Computed values

According to r2SCAN meta-GGA, AlAu₆Ti₂ (P4₂/mnm, tetragonal) has an average net Bader charge per Ti atom of 1.58 e, an average net Bader charge per Au atom of -0.87 e and an average net Bader charge per Al atom of 2.04 e.

At the r2SCAN meta-GGA level, Na₃O₈RuSc₃ (R3̄m, rhombohedral) shows a formation energy of -2.71 eV atom⁻¹.

At the r2SCAN+U level, U₂Cm₃O₁₀ (Cm, monoclinic) shows a m_e* of 7.10 m_0.

At the r2SCAN meta-GGA level, Ba₂CrNpS₆ (C2/m, monoclinic) shows a hole effective mass along the b axis of 1.1 m_0, a hole band mass in a direction inclined at 11° to [001] of 2.5 m_0 and an effective mass of holes at 11° to the bc-plane normal of 4.3 m_0.

At the r2SCAN meta-GGA level, AsCuO₅Sn (C2/c, monoclinic) shows an average net Bader charge per Cu atom of 0.81 e, an average net Bader charge per Sn atom of 2.65 e, an average net Bader charge per As atom of 2.80 e and an average net Bader charge per O atom of -1.25 e.

According to r2SCAN+U, NiCmO₃ (Pnma, orthorhombic) has a density of states at the Fermi level of 0.25 per eV per atom.

At the r2SCAN meta-GGA level, Ca₃Ga₃PtSn₂ (P6̄2m, hexagonal) shows a ratio of absorption cross-section to particle volume for a small sphere suspended in water at wavelengths of 400 to 700 nm of 17 μm²/μm³ and a ratio of absorption cross-section to particle volume for a small sphere suspended in water at wavelengths of 700 to 1350 nm of 3.6 μm²/μm³.

According to r2SCAN+rVV10, TlSe2F9 (P-1) has a Tl 6s electron count per atom (filled states) of 1.9, a barycentre of the filled part of the Tl 6s band referenced to the valence band edge E_v of -1.28 eV, a Tl 6p electron count per atom (filled states) of 0.4, a barycentre of the filled part of the Tl 6p band referenced to the valence band edge E_v of -3.34 eV, a Se 4p electron count per atom (filled states) of 1.7 and a barycentre of the filled part of the Se 4p band referenced to the valence band edge E_v of -5.79 eV.